First-principles data

Task: estimate the r2SCAN meta-GGA result for GaSiPN4 in R-3, rhombohedral.
Answer: bulk modulus B 232 GPa